Computed values

crystal & symmetry & system & method & ionization energy [eV] & observed \\
\hline
MgZnCl4 & P2/m & sheet, 2 layers & HSE06 hybrid DFT & 8.89 & - \\
(101) tetragonal Bi$_{2}$O$_{2}$Se surface & #139 & slab thickness = 7.4 Å & revPBE+D3(BJ) & 4.38 & Bi2O2Se (I4/mmm): ionisation energy 5.1 eV (n-type, valence band level) \\